Relaxed structures from a DFT study of Ru substituting for Al at the Σ3 (111)[1-10] symmetric tilt grain boundary in CsCl-type NiAl

They can include metastable forms and reference structures, such as a clean host or a free molecule. Learned potentials proposed many of the starting structures, and made any amorphous part.

A bicrystal and its third vector (Al63Ni64Ru), relaxed in r2SCAN:
128
Lattice="8.0999 0 0 4.05 7.0148 0 0 0 27.0993" pbc="T T T"
Al 1.014 0.586 0
Al 5.064 0.585 0
Al 3.038 4.093 0
Al 7.089 4.093 0
Ni 5.064 2.924 1.183
Ni 9.114 2.924 1.181
Ni 7.088 6.431 1.181
Ni 11.139 6.431 1.181
Al 3.038 1.754 1.757
Al 7.09 1.754 1.757
Al 5.064 5.263 1.757
Al 9.114 5.262 1.756
Ni 1.014 0.586 2.586
Ni 5.064 0.587 2.583
Ni 3.04 4.092 2.583
Ni 7.088 4.093 2.583
Al 5.065 2.924 3.525
Al 9.115 2.924 3.523
Al 7.09 6.432 3.523
Al 11.14 6.432 3.523
Ni 3.042 1.757 4.292
Ni 7.089 1.756 4.293
Ni 5.065 5.261 4.293
Ni 9.115 5.263 4.282
Al 1.015 0.586 5.115
Al 5.065 0.584 5.115
Al 3.038 4.095 5.115
Al 7.093 4.095 5.115
Ni 5.066 2.925 5.977
Ni 9.115 2.92 5.975
Ni 7.087 6.434 5.975
Ni 11.144 6.434 5.975
Al 3.041 1.756 6.786
Al 7.09 1.756 6.786
Al 5.065 5.263 6.786
Al 9.115 5.263 6.776
Ni 1.015 0.586 7.595
Ni 5.065 0.588 7.585
Ni 3.042 4.093 7.585
Ni 7.088 4.093 7.586
Al 9.116 2.925 8.448
Al 7.091 6.432 8.448
Al 11.141 6.432 8.448
Al 5.066 2.925 8.45
Ni 3.034 1.752 9.285
Ni 7.098 1.752 9.285
Ni 5.066 5.271 9.285
Ni 9.116 5.263 9.266
Al 1.016 0.587 10.045
Al 5.067 0.582 10.039
Al 3.037 4.097 10.039
Al 7.095 4.097 10.039
Ni 5.067 2.926 10.935
Ni 9.117 2.913 10.974
Ni 7.082 6.439 10.974
Ni 11.153 6.44 10.974
Al 9.117 5.264 11.788
Al 3.074 1.775 11.863
Al 7.061 1.775 11.863
Al 5.067 5.228 11.863
Ni 1.018 0.588 12.367
Ni 5.068 0.583 12.379
Ni 3.039 4.097 12.379
Ni 7.096 4.097 12.379
Ru 5.067 2.926 13.55
Al 9.117 2.929 13.549
Al 7.096 6.431 13.55
Al 11.14 6.432 13.549
Ni 1.018 0.588 14.732
Ni 5.068 0.583 14.72
Ni 3.039 4.097 14.72
Ni 7.097 4.097 14.72
Al 3.074 1.775 15.236
Al 7.061 1.775 15.236
Al 5.068 5.228 15.236
Al 9.118 5.264 15.311
Ni 9.118 2.913 16.125
Ni 7.082 6.44 16.125
Ni 11.153 6.44 16.125
Ni 5.067 2.926 16.164
Al 1.017 0.587 17.054
Al 5.067 0.582 17.06
Al 3.038 4.097 17.06
Al 7.096 4.097 17.06
Ni 3.034 1.752 17.814
Ni 7.098 1.752 17.815
Ni 5.066 5.271 17.815
Ni 9.116 5.263 17.833
Al 5.066 2.925 18.649
Al 9.116 2.925 18.651
Al 7.091 6.432 18.651
Al 11.141 6.432 18.651
Ni 1.015 0.586 19.504
Ni 5.065 0.588 19.514
Ni 3.042 4.093 19.514
Ni 7.088 4.093 19.513
Al 3.041 1.756 20.314
Al 7.09 1.756 20.313
Al 5.065 5.263 20.313
Al 9.115 5.263 20.323
Ni 5.066 2.925 21.122
Ni 9.116 2.921 21.124
Ni 7.087 6.434 21.124
Ni 11.144 6.434 21.124
Al 1.015 0.587 21.984
Al 5.065 0.584 21.984
Al 3.038 4.095 21.984
Al 7.093 4.095 21.984
Ni 3.042 1.757 22.807
Ni 7.089 1.757 22.806
Ni 5.065 5.261 22.806
Ni 9.115 5.263 22.817
Al 5.065 2.925 23.574
Al 9.115 2.924 23.576
Al 7.09 6.432 23.576
Al 11.14 6.432 23.576
Ni 1.014 0.586 24.513
Ni 5.064 0.587 24.516
Ni 3.04 4.093 24.516
Ni 7.088 4.093 24.516
Al 3.038 1.754 25.343
Al 7.09 1.754 25.342
Al 5.064 5.263 25.342
Al 9.114 5.262 25.343
Ni 5.064 2.924 25.916
Ni 9.114 2.924 25.918
Ni 7.088 6.431 25.918
Ni 11.139 6.431 25.918

A bicrystal and its third vector (Al31Ni32Ru), relaxed in r2SCAN:
64
Lattice="4.05 0 -0.0002 0 7.0148 0.0003 -0.0012 0.0013 27.0706" pbc="T T T"
Al 1.014 0.585 0
Al 3.039 4.092 0
Ni 1.013 2.923 1.183
Ni 3.039 6.431 1.182
Al 3.038 1.754 1.755
Al 1.014 5.263 1.755
Ni 1.014 0.587 2.589
Ni 3.039 4.093 2.585
Al 1.014 2.924 3.525
Al 3.039 6.431 3.524
Ni 3.038 1.755 4.29
Ni 1.014 5.26 4.283
Al 1.014 0.583 5.115
Al 3.039 4.094 5.115
Ni 1.014 2.919 5.974
Ni 3.04 6.433 5.976
Al 3.039 1.755 6.784
Al 1.015 5.259 6.777
Ni 1.013 0.584 7.59
Ni 3.04 4.09 7.586
Al 1.014 2.924 8.446
Al 3.039 6.432 8.445
Ni 3.039 1.749 9.286
Ni 1.014 5.272 9.274
Al 1.014 0.585 10.042
Al 3.039 4.098 10.035
Ni 1.014 2.909 10.927
Ni 3.039 6.45 10.963
Al 1.014 5.234 11.836
Al 3.039 1.804 11.932
Ni 1.014 0.586 12.361
Ni 3.039 4.125 12.372
Ru 1.013 2.943 13.536
Al 3.039 6.436 13.536
Ni 1.014 0.586 14.711
Ni 3.039 4.126 14.699
Al 3.039 1.805 15.14
Al 1.014 5.234 15.235
Ni 1.013 2.91 16.145
Ni 3.039 6.45 16.109
Al 1.013 0.586 17.03
Al 3.039 4.098 17.036
Ni 3.038 1.75 17.786
Ni 1.014 5.272 17.797
Al 1.014 2.925 18.626
Al 3.039 6.433 18.627
Ni 1.015 0.585 19.482
Ni 3.039 4.091 19.486
Al 3.04 1.756 20.288
Al 1.015 5.261 20.294
Ni 1.014 2.921 21.098
Ni 3.041 6.434 21.095
Al 1.015 0.584 21.956
Al 3.039 4.095 21.956
Ni 3.039 1.756 22.781
Ni 1.013 5.262 22.789
Al 1.013 2.926 23.546
Al 3.038 6.432 23.548
Ni 1.013 0.588 24.482
Ni 3.036 4.095 24.486
Al 3.037 1.755 25.316
Al 1.012 5.265 25.317
Ni 1.012 2.925 25.887
Ni 3.037 6.433 25.89

A bicrystal and its third vector (Al15Ni16Ru), relaxed in r2SCAN:
{"group": "Amm2", "cell": {"a": 27.059, "b": 4.05, "c": 7.015}, "sites": [["Al", "2b", 0.5, 0, 0.1666], ["Al", "4c", 0.0568, 0, 0.5001], ["Al", "4c", 0.1289, 0, 0.1667], ["Al", "4c", 0.1876, 0, 0.8334], ["Al", "4c", 0.2492, 0, 0.5], ["Al", "4c", 0.3108, 0, 0.1667], ["Al", "4c", 0.3697, 0, 0.8333], ["Al", "4c", 0.4352, 0, 0.5], ["Ni", "4c", 0.0433, 0, 0.1668], ["Ni", "4c", 0.096, 0, 0.8334], ["Ni", "4c", 0.1568, 0, 0.5001], ["Ni", "4c", 0.2195, 0, 0.1667], ["Ni", "4c", 0.2789, 0, 0.8333], ["Ni", "4c", 0.3415, 0, 0.5], ["Ni", "4c", 0.4043, 0, 0.1667], ["Ni", "4c", 0.4563, 0, 0.8333], ["Ru", "2a", 0, 0, 0.8334]]}
